At the r2SCAN on r2SCAN+rVV10 geometries level, the adsorbed product of the step O-H* + Hf(NMe2)4 → O-Hf(NMe2)3* + HNMe2 on hydroxylated monoclinic HfO2(001), with 7.6 bridging OH per nm² (coverage 0.95 per nm²) (remark: the product may have lower forms) shows a ΔVL on adsorption with respect to the adsorbate-free substrate of -0.42 eV.
According to r2SCAN on r2SCAN+rVV10 geometries, the adsorbed product of the step N-H* + Ti(NMe2)4 → N-Ti(NMe2)3* + HNMe2 on β-Si3N4(0001) with 6.0 NH2 and 6.0 NH per nm² (coverage 0.67 per nm²) (remark: the product may have lower forms) has a ΔVL on adsorption with respect to the adsorbate-free substrate of -0.03 eV.
According to r2SCAN on r2SCAN+rVV10 geometries, the adsorbed product of the step O-MoCl4* + MeOH → O-MoCl3(OMe)* + HCl (earlier: MoCl5 binds at O-H and loses Cl as HCl) on (101) surface of α-cristobalite SiO$_2$ with a single-silanol density of 4.9 nm⁻² (adsorbate coverage of 0.61 per nm²) (remark: the product may have lower forms) has a ΔVL on adsorption with respect to the adsorbate-free substrate of 0.00 eV.
At the r2SCAN on r2SCAN+rVV10 geometries level, the adsorbed product of the step O-H* + O-SiH3* → (O)2SiH2* + H2 (earlier: SiH3(NiPr2) binds at O-H and loses NiPr2 as HNiPr2) on amorphous InGaZnO$_4$ bearing 6.9 OH groups per square nanometer (adsorbate coverage of 0.86 per nm²) (remark: one small patch, and a learned potential made the glass; the surface is metastable, as it has a lower form; the product may have lower forms) shows a ΔVL on adsorption with respect to the adsorbate-free substrate of 0.15 eV.
According to r2SCAN on r2SCAN+rVV10 geometries, intact adsorbed Ti(NMe2)4 on bare (100)-oriented silicon surface with asymmetric dimers in a primitive (2×2) pattern (adsorbate coverage of 0.85 per nm²) (remark: partly dissociated, with a bond stretched by over 18%) has a ΔVL on adsorption with respect to the adsorbate-free substrate of -1.65 eV.
According to r2SCAN on r2SCAN+rVV10 geometries, the adsorbed product of the step SiMe2(NMe2)2 → SiMe2(NMe2)* + NMe2* on bare, unpassivated (0001) surface of the α polymorph of Al$_2$O$_3$ (adsorbate coverage of 0.73 per nm²) (remark: the product may have lower forms) has a ΔVL on adsorption with respect to the adsorbate-free substrate of -0.05 eV.
According to r2SCAN on r2SCAN+rVV10 geometries, the adsorbed product of the step Hf(NEtMe)4 → Hf(NEtMe)3* + NEtMe* on clean m-ZrO$_2$($\bar{1}$11) (adsorbate coverage of 0.75 per nm²) (remark: the product may have lower forms) has a ΔVL on adsorption with respect to the adsorbate-free substrate of -0.81 eV.